Calculated properties

[r²SCAN] LaTi₂Pt₂ in No. 139: volume = 20.7 Å³ per atom
[r²SCAN] Mg₆NiIn₂ in No. 189: field gradient Vzz (Ni) = 1.04 ×10²¹ V/m², field gradient's asymmetry (Ni) = 0.00, quadrupole coupling size (Ni) = 4.06 MHz, highest NQR line (Ni) = 2.03 MHz, field gradient Vzz (In) = 11.4 ×10²¹ V/m², field gradient's asymmetry (In) = 0.00